{"compound": "amorphous SiO2 with 4.1 OH/nm²", "system": "reaction Mo(CO)6 → Mo(CO)5* + CO at a full inhibitor layer of butanoic acid (bound by nPrCOOH + OH* → C4H7O2* + H2O; 3.4 per nm²), 1.45 nm² surface unit cell, gas-phase pressure of 10 Pa", "method": "transition-state theory on optB88-vdW//r2SCAN+rVV10", "remark": "not checked against measurements; one patch of a glass that a learned potential made; the slab has a lower form; with estimated vibrations", "log10 of the site-normalised net rate (s⁻¹) at 150 °C, parallel reactions not considered": -10.2, "log10 of the site-normalised net rate (s⁻¹) at 250 °C, parallel reactions not considered": -8.4, "log10 of the site-normalised net rate (s⁻¹) at 350 °C, parallel reactions not considered": -7.1}
{"compound": "amorphous Al2O3 surface at a coverage of 7.2 F atoms per nm²", "system": "surface Al atom (bonded to F and 4 O, and to O of the adsorbate; 1.8 Å below the adsorbate-free surface's top heavy atom) beside intact adsorbed CoCp(CO)2, coverage 0.90 × 10¹⁴ cm⁻²", "method": "r2SCAN ΔSCF on r2SCAN+rVV10 geometries", "remark": "its lab check passed, but had no case like this; one small patch, and a learned potential made the glass; the surface is metastable, as it has a lower form; its calibration, in a metal, may not carry over; a bond of the surface opens", "Al 2p3/2 BE (vs. E_vac of the adsorbate-free surface, one-point calibration to experiment) [eV]": 81.78}
{"compound": "reaction Si2H6* → 2 SiH3* on Si-terminated C54-TiSi2(111) precovered with 8.8 Br per nm²", "system": "surface cell area 1.36 nm²", "method": "RPBE//rev-vdW-DF2", "remark": "not checked against measurements; the surface itself rearranges; an adsorbed state may be short-lived; the layer has a lower arrangement that the search missed; may include a further rebuilding of the surface; the layer is metastable", "reaction energy E_rxn, non-interacting separate adsorbates [eV]": 2.23}
{"compound": "wurtzite GaN with 4.17% B on the cation sublattice", "system": "(0001) film under +1% biaxial strain, one quasirandom Ga46B2N48 supercell, lowest of the unconstrained polarization-reversal paths found, 48 f.u. reversed", "method": "HSE06 on r2SCAN+rVV10 geometries", "computed energy band gap (at the transition state) [eV]": 3.13}
{"compound": "transition state of the gas-phase reaction MoOCl4 + HOSiH2OSiH2OH → Mo(OSiH2OSiH2OH)(OH)Cl4", "system": "singlet path; second reactant: a molecular model of a pair of neighbouring silanols; surface modeled: silica", "method": "ωB97X-V", "length of the H-O bond being cleaved [Å]": 1.35, "Mayer bond order of the scissile hydrogen–oxygen bond": 0.27, "forming Mo–O bond length [Å]": 2.06, "BO_Mayer(Mo–O) of the forming bond": 0.63, "forming H–O bond length [Å]": 1.12, "BO_Mayer(H–O) of the forming bond": 0.61}
{"compound": "NaCl-type Al0.67Sc0.33N with O substituting 6.25% of the anions, charge-balanced by vacancies on 2.08% of the cation sites", "system": "fully relaxed Al31Sc16N45O3 supercell, one special quasi-random structure", "method": "HSE06 on r2SCAN+rVV10 geometries", "remark": "this method missed its lab check", "computed energy band gap (counting any defect levels) [eV]": 2.55}
{"compound": "bare NiSi(010), in the setting Pnma, whose b is the shortest axis", "system": "surface Si atom (bonded to H, 4 Ni and Si; 0.2 Å above the adsorbate-free surface's top heavy atom) beside reacted PH3 (split into PH2 (on Si) and H (on Si)), coverage 0.89 per nm²", "method": "PBEsol ΔSCF on r2SCAN+rVV10 geometries", "remark": "its lab check passed, but had no case like this; the thin slab distorts; the surface is metastable, as it has a lower form; other products may be lower", "E_B(Si 2p3/2) (E_F = 0, calibrated to one experimental line) [eV]": 99.38, "Si 2p3/2 relative binding energy (substrate line set to zero) [eV]": -0.39}
{"compound": "ZnO", "system": "Fe_Zn, spin-5/2 defect with charge +1 in a roughly C_3v configuration", "method": "r2SCAN on HSE06 geometries", "summed spin population Σρ(Fe) [electrons]": 4.08, "summed spin population Σρ(O) [electrons]": 0.83, "summed spin population Σρ(Zn) [electrons]": 0.09}
{"compound": "substitutional F on the O site in amorphous In-Zn-O (In:Zn = 1:2)", "system": "n-type limit (E_F at the CBM), chemical potentials set by ½F2 and ½O2, original first shell of the O site: Zn at 1.99 Å, In at 2.17, 2.19 and 2.35 Å", "method": "HSE06 (relaxed in HSE06)", "remark": "a learned potential made the glass; not checked against measurements; one site in one model", "formation energy in charge state +1 [eV]": -1.43, "formation energy in charge state -1 [eV]": 1.30}
{"compound": "O–Hg pair (neutral atoms, isolated)", "system": "lowest state found, referenced to the free atoms", "method": "scalar-relativistic PBE0", "remark": "not checked against measurements", "E_int at R = 0.2 Å [eV]": 10007.4, "E_int at R = 0.25 Å [eV]": 6205.6, "E_int at R = 0.3 Å [eV]": 4012.8, "E_int at R = 0.35 Å [eV]": 2693.1, "E_int at R = 0.4 Å [eV]": 1879.7, "E_int at R = 0.45 Å [eV]": 1351.5}
{"compound": "a-Si3N4 with an areal density of 4.3 per nm² for NH2 and 4.3 per nm² for NH", "system": "reaction N-H* + Ru(cymene)(chd) → N-Ru(cymene)(chd·H)* (Ru(cymene)(chd) = (1,3-cyclohexadiene)(p-cymene)ruthenium) at a full inhibitor layer of acetic acid (bound by AcOH + NH2* → C2H3O2* + NH3; 4.3 per nm²), 1.16 nm² supercell", "method": "HSE06-D3(BJ)//r2SCAN+rVV10", "remark": "not checked against measurements; a spectator ligand has slipped on or left its metal; its edge-sharing tetrahedra may be unusually reactive; one patch of a glass that a learned potential made; the slab has a lower form", "transition-state energy relative to the separated reactants [eV]": 2.23, "E_a from the adsorbed state [eV]": 3.22, "inhibitor-induced shift in transition-state energy (inhibited minus uninhibited surface, each at its best site) [eV]": 1.59, "ΔE_rxn (separated reactants → adsorbed products) [eV]": 1.22}
{"compound": "hexagonal La2O3", "system": "Mg_i", "method": "r²SCAN", "remark": "this charge state isn't settled", "Bader charge of the Mg atom in charge state +2 [e]": 1.72, "Bader charge of the Mg atom in charge state 0 [e]": 1.08}
{"compound": "gaseous AgF2", "system": "name: silver difluoride", "method": "PBE0-D3(BJ)//ωB97X-D3(BJ)", "remark": "not checked against measurements", "EA (vertical) [eV]": 4.11, "EA_ad [eV]": 4.31, "anion VDE [eV]": 4.60}
{"compound": "a free-standing (100) film of 8 cation layers cut from tetragonal (P42/nmc) Hf0.5Zr0.5O2", "system": "indexed on a 3.6 × 3.6 × 5.2 Å cell, Hf and Zr in alternate planes, with 4 H2O taken up on each face per 37 Å² cell", "method": "r2SCAN+rVV10", "remark": "not checked against measurements; some molecules are loosely bound and turn easily; sensitive to the arrangement of H; the k-mesh can miss a band edge", "EA (bulk band edge, mean of both faces) [eV]": 2.56}
{"compound": "gas-phase dissociative electron attachment e⁻ + BMe2(OtBu) → BMe(OtBu)⁻ + CH3", "method": "PBE0-D3(BJ)//ωB97X-D3(BJ)", "remark": "not checked against measurements", "thermodynamic threshold energy at 0 K [eV]": 4.15}
{"compound": "Se–Au pair (neutral atoms, isolated)", "system": "positive sign corresponds to δ+ on Au, lowest electronic state obtained", "method": "scalar-relativistic r2SCAN", "dipole moment at a separation of 0.8 Å [D]": -1.32, "dipole moment at a separation of 0.9 Å [D]": -1.23, "dipole moment at a separation of 1 Å [D]": -0.34, "dipole moment at a separation of 1.1 Å [D]": -0.43, "dipole moment at a separation of 1.2 Å [D]": 0.22, "dipole moment at a separation of 1.3 Å [D]": 0.70}
{"compound": "C2H4-adsorbed hydroxylated anatase TiO2 (001) surface, 4.7 terminal OH groups/nm²", "system": "undissociated, 0.78 molecules/nm²", "method": "r2SCAN+rVV10", "remark": "the real surface's reconstruction is left out", "E_def(surface) [eV]": 0.02, "deformation energy of the adsorbate [eV]": 0.00, "E_int between the deformed adsorbate and surface [eV]": -0.41, "ΔE_c,nl on adsorption (nonlocal dispersion term) [eV]": -0.13, "change in vibrational zero-point energy (ZPE) due to adsorption [eV]": 0.04, "highest adsorbate harmonic frequency [1/cm]": 3222}
{"compound": "amorphous In-Ga-Zn oxide (In:Ga:Zn = 1:2:1)", "system": "O atom (bonded to 2 Ga and 1 Zn; to 3 Ga and 1 Zn without the defect; 2.65 Å from the defect) at an O vacancy (charge 0; the missing O was bonded to 1 In, 2 Ga and 1 Zn; nearest metals Ga at 1.6 Å, In at 1.7 Å, Ga at 2.1 Å, Zn at 2.5 Å and Zn at 3.6 Å)", "method": "r²SCAN", "remark": "such values missed their lab check; a learned potential made the glass", "C_Q(¹⁷O) [MHz]": -5.40, "EFG tensor asymmetry": 0.64}
{"compound": "Pca2₁ ZrO2 with Al on 3.12% and Ta on 3.12% of the cation sites", "system": "at zero stress, single quasirandom Zr30AlTaO64 supercell without domain walls, tensor axes: 1 long axis, 3 along P (P = 0 in fluorite)", "method": "HSE06", "remark": "not checked against measurements", "e33 [C m⁻²]": -1.57, "e31 [C m⁻²]": -2.53, "e32 [C m⁻²]": -1.94, "e15 [C m⁻²]": -0.43, "e24 [C m⁻²]": 0.72}
{"compound": "aqueous silicon–hydrogen bond oxidation in the SiH(SiH3)2–H cluster model of Si with ClO⁻ as the oxidant", "system": "3 additional explicit water molecules, 1 M etchant, stepwise oxidation", "method": "ωB97M-V/SMD//B3LYP-D4", "remark": "this method missed its lab check", "Gibbs free energy barrier at 25 °C (largest rise from the reactants or any preceding minimum) [kJ/mol]": 99.3, "common logarithm of the transition-state theory (TST) rate per bond per second in 1 molar etchant at 25 °C": -4.6, "dilute-limit log k at 25 °C (k = second-order Eyring rate constant per bond in M⁻¹ s⁻¹)": -4.6}
{"compound": "Cl-loss channel forming LaClBr⁻ in DEA to gaseous LaCl2Br", "method": "r2SCAN-D4//ωB97X-D3(BJ)", "remark": "not checked against measurements", "thermodynamic threshold energy at 0 K [eV]": 4.04}
{"compound": "TiN(100) (clean surface)", "system": "bis(ethylcyclopentadienyl)ruthenium adsorbed on a full inhibitor layer of butanethiol (bound by BuSH → C4H9S* + ½ H2; 5.6 per nm²), less one molecule per cell,, 1.78 nm² supercell", "method": "r2SCAN+rVV10", "remark": "not checked against measurements; the reference layer relaxed to a lower form", "energy change on adsorption of the intact molecule (negative if bound) [eV]": -0.62}
{"compound": "the gas-phase reaction Ge(SiH3)4 → Ge(SiH3)3 + SiH3", "method": "ωB97M-V//PBE0-D3(BJ)", "reaction enthalpy for bond cleavage at 298 K [kJ/mol]": 290.3, "Gibbs free energy of reaction at 298 K and 1 bar [kJ/mol]": 238, "Gibbs free energy of reaction at 500 K and 1 bar [kJ/mol]": 201, "Gibbs free energy of reaction at 700 K and 1 bar [kJ/mol]": 164}
{"compound": "the reaction CH2CC* → CHCC* + H* on Ir(211)", "method": "harmonic transition-state theory on RPBE//rev-vdW-DF2", "log10 of the forward rate constant in s⁻¹ at 200 °C": 1.9, "log10 of the forward rate constant in s⁻¹ at 300 °C": 4.0, "log10 of the forward rate constant in s⁻¹ at 400 °C": 5.4, "lg(k_rev/s⁻¹) at 300 °C, site-normalised, unit coverages": 5.6}